Simulation summary

CdZn5S4Se2 (space group P3m1); DFT (PBEsol); elastic Debye temperature: 294.2 K